First-principles data

In12 La3 Pd1 (P4/mmm, No. 123) by r²SCAN => formation energy -0.5 eV/atom
Al1 Ba2 In1 O5 (Imma, No. 74) by r²SCAN => formation energy -2.8 eV/atom
Ce1 Hg1 Li2 Se4 (P2/m, No. 10) by r²SCAN => formation energy -1.2 eV/atom
Al1 Ir2 Zn1 (Fm-3m, No. 225) by r²SCAN => formation energy -0.7 eV/atom
dibarium silicate (P21/m, No. 11) by r²SCAN => formation energy -3.2 eV/atom [expt.: Ba2SiO4 (Pnma): formation enthalpy = -2284.9 kJ/mol (298 K)]
Pb2Np3S8 (C2/m) by r²SCAN+rVV10 => formation energy -1.4 eV/atom
K7CaLu2B15O30 (R32) by r²SCAN => formation energy -2.7 eV/atom
Pt3In2Sn2 (C2/m) by r²SCAN => formation energy -0.5 eV/atom